Formula  Space group  Theory  Remark  Mean atomic volume [A^3/atom]
orthorhombic CuRb2Br3Cl  Amm2, no. 38  GGA-PBEsol  not the ground state  35.1